compound, space group, functional, result
SnBa2SbSe5, Cmc21, HSE06, calculated VBM–CBM gap 0.00 eV
C18H16MnN5O4, P-1, r2SCAN+rVV10, formation energy per atom -0.19 eV per atom
FrNiInF6, Imma, r2SCAN+U, largest spin magnetic moment in an atom-centered sphere 1.74 Bohr magnetons; mean spin splitting ⟨ΔE_s⟩ of the filled bands (topmost 1 eV) 0.012 eV; avg. spin splitting (CBM to CBM + 1 eV) 0.048 eV; ΔE (lowest non-altermagnetic order minus lowest altermagnetic order) 0.4 meV per magnetic atom
C14H8Mn2MoN12, P-1, r2SCAN+rVV10, bulk modulus B_0 21 GPa
Zn17AgY, R3m, r2SCAN, Y 4d electron count per atom (filled states) 3.2; band center ε_4d − E_F of occupied Y states -2.09 eV; Ag 4d electron count per atom (filled states) 9.9; band center ε_4d − E_F of occupied Ag states -5.01 eV; Zn 3d electron count per atom (filled states) 10; band center ε_3d − E_F of occupied Zn states -7.83 eV
YAl3 (yttrium trialuminide), P63/mmc, r2SCAN, Im ε_inter at ħω = 0.5 eV 50; Im ε_inter at ħω = 0.75 eV 46; Im ε_inter at ħω = 1 eV 42; Im ε_inter at ħω = 1.25 eV 35; Im ε_inter at ħω = 1.5 eV 33; Im ε_inter at ħω = 2 eV 31
Au4LaCa, Imm2, r2SCAN, 44 component of the elastic stiffness tensor in Voigt notation 18.8 GPa; 55 component of the elastic stiffness tensor in Voigt notation 14.3 GPa; 66 component of the elastic stiffness tensor in Voigt notation 16.9 GPa
Ca4LaO(BO3)3 (lanthanum calcium oxoborate), Cm, HSE06, calculated VBM–CBM gap 6.06 eV